crystal, symmetry, case, method, remark, substitutional energy [eV]
ordered Cu₃In₀.₅Ga₀.₅, "P6̄m2, No. 187", "Pd(Cu) (site 1 of 2), 1-in-36 replacement", GAM, doubtful: it includes the strain energy of another functional's geometry, -0.8
PdPbF₆, "R3̄, No. 148", "Br(F), 1-in-24 replacement", SevenNet-0 (machine-learned potential), -, 1.7
PtSSe, -, "Sb(Se) (site 2 of 3) in a sheet, 1-in-9 replacement", r2SCAN+D3(BJ), doubtful: it includes the strain energy of another functional's geometry, 1.1
La₂YPt₄Ga₃, "C222, No. 21", "Ge(Ga) (8-fold site), 1-in-9 replacement", r²SCAN, doubtful, -0.1
1T-HfTe₂, "P3̄m1, No. 164", "S(Te), 1-in-18 replacement", r2SCAN+D3(BJ), -, -1.2
YIr₂GaSi, "P4/nmm, No. 129", "Lu(Y), 1-in-8 replacement", r2SCAN+SOC, -, 0.2
Ti5Ge3, P63/mcm, "Au substituting for Ge, 1 in 12", HSE, -, 1.7
TiNb₂Si₂, "P4/mbm, No. 127", "Ge(Si), 1-in-12 replacement", rev-vdW-DF2, doubtful: it includes the strain energy of another functional's geometry, 0.6
MgVO₃, "Cmcm, No. 63", "Ta(V), 1-in-6 replacement", r²SCAN, -, 0.5
Y₂Cu₇Al, "P4̄m2, No. 115", "Fe(Cu) (site 2 of 5), 1-in-28 replacement", MACE-MPA-0 (machine-learned potential), -, 0.7
ordered Hf₀.₅Ti₄.₅Ge₃, "P312, No. 149", "As(Ge), 1-in-12 replacement", r2SCAN+SOC, doubtful: it includes the strain energy of another functional's geometry, -0.7
hexagonal-diamond Ge, "P6₃/mmc, No. 194", "Fe(Ge), 1-in-48 replacement", DFT-LDA, doubtful: it includes the strain energy of another functional's geometry, 1.8
Pb3CdS2Te2, Pm, "Ag substituting for Cd, 1 in 4", GGA-PBEsol, doubtful, 1.0
Sc2Pd, Fd-3m, "Hf substituting for Sc (14-fold site), 1 in 16", r²SCAN, -, 0.4
W₂B, "I4/mcm, No. 140", "Ga(W), 1-in-16 replacement", OFR2, doubtful: it includes the strain energy of another functional's geometry, 1.3
CaY₂HfAs₄, "P2/m, No. 10", "Ta(Hf), 1-in-4 replacement", GGA-PBEsol, -, 1.8